Computed values

| Formula | Case | Theory | Remark | Result |
|---|---|---|---|---|
| Si + V system (two neutral atoms in free space) | head-on impact, CM-frame energies, lowest electronic state obtained | scalar-relativistic ωB97M-V | not checked against measurements | distance of closest approach r_0 at E = 1000 eV 0.440 Å; distance of closest approach r_0 at E = 3000 eV 0.288 Å |
| Co + Lu system (two neutral atoms in free space) | head-on impact, CM-frame energies, lowest electronic state obtained | scalar-relativistic MP2 | not checked against measurements; less sure, as one determinant describes the pair poorly | distance of closest approach r_0 at E = 100 eV 1.028 Å; distance of closest approach r_0 at E = 300 eV 0.834 Å |
| C + Hf system (two neutral atoms in free space) | head-on impact, CM-frame energies, lowest electronic state obtained | scalar-relativistic MP2 | not checked against measurements; lacks spin-orbit coupling, which matters here; less sure, as one determinant describes the pair poorly | distance of closest approach r_0 at E = 30 eV 1.041 Å |
| B + O system (two neutral atoms in free space) | head-on impact, CM-frame energies, lowest electronic state obtained | scalar-relativistic MP2 | not checked against measurements | distance of closest approach r_0 at E = 1000 eV 0.1995 Å; distance of closest approach r_0 at E = 3000 eV 0.1054 Å |